Calculated properties

[r²SCAN+rVV10] (001)-oriented Si with an otherwise Cl-saturated 2×1 surface reconstruction, reaction SiF4(g) → SiF3* + F* (dissociative adsorption) at the two atoms of one dimer (bare Si and bare Si), slab area 2.36 nm² per cell: Si-Si distance at the transition state (a bond that the reaction forms) = 2.84 Å, saddle-point distance R(F···Si) of the bond formed in the reaction = 1.91 angstrom, saddle-point distance R(Si···F) of the bond broken in the reaction = 1.72 angstrom